monoclinic ordered Sn0.75Si0.25O2 (P2/m) was studied in DFT-PBE, where its ⟨d⟩ from the Si site to its 6 NNs equals 1.880 Å.